Computed values

At the r2SCAN+U level, GaInMnO4 in Imma, #74 (absolute temperature 300 K) shows a grain-interior phonon thermal conductivity parallel to a at 100 nm grain size of 7.6 W/(m·K), a κ_L ∥ b (within one 100 nm grain) of 8.8 W/(m·K) and an intragranular κ_lat along the c axis (grain size 100 nm) of 7.5 W/(m·K).